the entrance-channel complex of the gas-phase In(CH₃)₃ + CH₃CH₂OH → In(CH₃CH₂O)(CH₃)₂ + CH₄ protolysis (multiplicity: singlet) was studied in ωB97X-D3(BJ), where its r_In–C (bond cleaved in the reaction) equals 2.17 angstrom, its In–C Mayer BO (bond cleaved in the reaction) equals 1.03, its r_H–O (bond cleaved in the reaction) equals 0.96 angstrom, its H–O Mayer BO (bond cleaved in the reaction) equals 0.95, its In–O separation for the bond created by the reaction equals 2.42 angstrom and its Mayer bond order of the In–O bond formed in the reaction equals 0.19.